Computed values

compound & space group & case & method & remark & substitution energy E_sub [eV] \\
\hline
SnMgCs2Te4 & I-42m & Ba on the Cs site, 1 in 8 & GGA-PBEsol & - & -0.85 \\
PdTeI & P4_2/mmc & Cu on the Pd site, 1 in 8 & GGA-PBEsol & - & 0.91 \\
Ca2Ru3O8 & P1 & P substituting for O (site 7 of 8), 1 in 16 & r²SCAN & - & 3.09 \\
NbS (niobium(II) sulfide) & P-3m1 & B on the S site, 1 in 18 & HSE & doubtful & 1.10 \\